Calculated properties

PBEsol ΔSCF on r2SCAN+rVV10 geometries run on a-SiO2 (4.1 OH/nm²), surface O atom (bonded to Si, and to Ti of the adsorbate; 0.5 Å below the adsorbate-free surface's top heavy atom; one of 2 alike) beside the adsorbed product of the step O-H* + O-TiI3* → (O)2TiI2* + HI (earlier: TiI4 binds at O-H and loses I as HI), coverage = 0.69/nm2 (remark: its lab check passed, but had no case like this; one small patch, and a learned potential made the glass; the surface is metastable, as it has a lower form; the product may have lower forms) finished: core-level O 1s binding energy (from the vacuum level of the adsorbate-free surface, calibrated to one measured line) = 537.32 eV, core-level O 1s binding-energy shift (relative to the substrate's own line) = -0.85 eV
PBEsol ΔSCF on r2SCAN+rVV10 geometries run on amorphous HfO2 with 6.7 F per nm², surface O atom (bonded to 3 Hf, and to C of the adsorbate; 3.0 Å below the adsorbate-free surface's top heavy atom) beside intact adsorbed hexafluoroacetylacetone (enol), coverage 0.84 per nm² (remark: its lab check passed, but had no case like this; one small patch, and a learned potential made the glass; the surface is metastable, as it has a lower form; a bond of the surface opens) finished: core-level O 1s binding energy (from the vacuum level of the adsorbate-free surface, calibrated to one measured line) = 537.45 eV, core-level O 1s binding-energy shift (relative to the substrate's own line) = 1.67 eV
HSE06 ΔSCF on r2SCAN+rVV10 geometries run on clean α-Al2O3(0001) surface, O atom (in Cl2OW; bonded to W) of reacted WOCl4 (split into Cl2OW (on Al and O) and 2 × Cl (on Al)), coverage = 0.73/nm2 (remark: its lab check passed, but had no case like this; other products may be lower; less sure, as electrons probably drifted into a level that the hole pulls down) finished: core-level O 1s binding energy (from the vacuum level of the adsorbate-free surface, calibrated to one measured line) = 536.79 eV, core-level O 1s binding-energy shift (relative to the substrate's own line) = 1.55 eV